Q: What does optB88-vdW//rev-vdW-DF2 give for the CH3 adlayer on the Si-terminated CoSi2(111) surface (cell cross-section 1.12 nm^2) (remark: not checked against measurements; lies above a mixture of thinner and denser layers in rev-vdW-DF2)?
A: The average E_ads at 3.6 adsorbates/nm², negative for exothermic adsorption is -2.34 eV.

Q: What does r2SCAN+rVV10//rev-vdW-DF2 give for the AlCl adlayer on the Al-terminated Al3Ta(110) surface (cell cross-section 1.4 nm^2) (remark: not checked against measurements; lies above a mixture of thinner and denser layers in rev-vdW-DF2)?
A: The average E_ads at 2.9 adsorbates/nm², negative for exothermic adsorption is -2.23 eV.

Q: What does RPBE//rev-vdW-DF2 give for the C6H6 adlayer on the Mo/N-terminated β-Mo2N(001) surface (cell cross-section 1.08 nm^2) (remark: not checked against measurements; a forced packing, past saturation)?
A: The average E_ads at 4.6 adsorbates/nm², negative for exothermic adsorption is 1.86 eV.

Task: estimate the RPBE//rev-vdW-DF2 result for the NO/NiSi(010) adlayer (Ni/Si-terminated substrate, axes b < a < c) (cell cross-section 1.16 nm^2) (remark: not checked against measurements; at best metastable in rev-vdW-DF2).
Answer: average E_ads at 13.9 adsorbates/nm², negative for exothermic adsorption -0.74 eV